When Mg3Zr3N in Fd-3m is calculated with r²SCAN+rVV10, the ΔHf is -0.52 eV atom⁻¹.